Computed values

Crystal, Symmetry, Method, Remark, Formation energy [eV/atom]
Ga4MgAs4Se, R3m, TPSS, doubtful: it includes the strain energy of another functional's geometry, -0.5